A Ga atom (bonded to 4 O; 3.75 Å from the defect) at an O vacancy (charge +2; the missing O was bonded to 1 In and 3 Zn; nearest metals Zn at 2.2 Å, In at 2.2 Å, Zn at 2.4 Å, Zn at 2.5 Å and Zn at 3.3 Å) in InGaZnO4 (amorphous) was studied in LAK on r2SCAN geometries (remark: such values missed their lab check; a learned potential made the glass), where its ⁷¹Ga NMR quadrupolar coupling parameter C_Q equals -7.6 MHz.